Simulation summary

NiAuSn<sub>8</sub> (C222) by DFT-r2SCAN => formation energy 0.01 eV per atom
La<sub>5</sub>Sn<sub>3</sub> (P6<sub>3</sub>/mcm) by DFT-r2SCAN => formation energy -0.83 eV per atom